DFT results

S$_{5}$Ta$_{2}$ (Cmmm, #65) | GGA-PBE | volume per atom 24.8 Å³ per atom